Computed values

We ran r²SCAN+rVV10 on the Oᵢ× defect in trigonal AtCoO₆Sr (No. 149) (cell size N_atoms = 27) and found that its total magnetic moment per cell is 2 Bohr magnetons and its largest single-site spin moment (m_max) is 1.324 Bohr magnetons.